Calculated properties

Ge2 Ni1 Zr2 in C2/m, substitutional iron impurity at the nickel site, 1 in 6 / DFT-HSE06 (remark: doubtful: it includes the strain energy of another functional's geometry) / substitution energy E_sub: 2.05 eV
Al2 Fe5 Ga1 in I4/mmm / DFT-HSE06 / N(E) within ~0.4 eV of EF: 0.349 states/eV per atom / spin polarization near the Fermi level: -33.49 % / largest on-site spin moment: 2.784 μB
Hg4 Mg6 S2 Se7 Te1 in Pm / MACE-MPA-0 (machine-learned potential) / GH: 15.50 GPa / polycrystalline Young's modulus (Hill): 41.38 GPa / highest phonon frequency at q = 0 for the cell used in the calculation: 336.9 cm⁻¹ / mixing enthalpy with respect to R3m Hg2Mg3SSe4 and R3m Hg2Mg3STe4: -11.55 meV atom⁻¹ / Voigt-Reuss-Hill Poisson ratio ν_VRH: 0.335 / aggregate compressional wave velocity VP: 3.557 km/s
In1 O3 Sb1 in R3m, substitutional germanium impurity at the antimony site, 1 in 7 / DFT-HSE06 / lattice constant a: 5.939 Å / unit-cell parameter c: 7.792 Å / average distance from the dopant site to its 3 nearest neighbors: 1.797 Å / relative change in volume per atom: 0.161 %
Al1 Au1 Ta2 in I4/mmm, (1 0 0)-oriented surface, 9.7 Å film / DFT-HSE06 / calculated band gap Eg: 0.00 eV
In1 Se4 Sn2 in I-42d, (1 1 0)-oriented surface, 7.0 Å film / DFT-r2SCAN / average nearest-neighbor distance: 2.690 Å / slab thickness d between the centres of the outermost atoms: 5.828 Å / minimum distance between any two atoms: 2.654 Å
stannite-type copper zinc tin selenide, substitutional rhenium impurity at the tin site, 1 in 5 / DFT-HSE06 / calculated maximum gap around the Fermi energy: 0.664 eV / calculated HOMO-LUMO gap: 0.664 eV / total spin magnetic moment of the cell: 1 μB / largest on-site spin moment: 0.617 μB [lab value: undoped Cu2ZnSnSe4 (kesterite, I-4): band gap = 1.0 eV (approximate value)]
Ag1 Pd2 Se4 in I4_1/amd, substitutional indium impurity at the silver site, 1 in 4 / DFT (LDA) / N(E) within ~0.4 eV of EF: 0.510 states/eV per atom
Ba1 Bi1 Pt1 in P6_3/mmc, (11-20)-oriented surface, 4.7 Å film / DFT-PBEsol / surface energy per unit area: 0.52 J/m^2
As1 La1 Rh2 Sb1 in P4/nmm, (1 0 0)-oriented surface, 8.8 Å film / vdW-DF-C09 (remark: doubtful: it includes the strain energy of another functional's geometry) / surface energy per unit area: 1.40 J/m^2
Mo1 Pd1 V1 W1 in I4mm / PET-MAD-S 1.6 (machine-learned potential) / transverse wave speed cT in a polycrystalline solid: 2.388 km/s / Debye temperature derived from elastic moduli: 323.7 K
Cu1 O7 Si2 Sr2 in P-42_1m / Hartree-Fock / largest on-site spin moment: 0.941 μB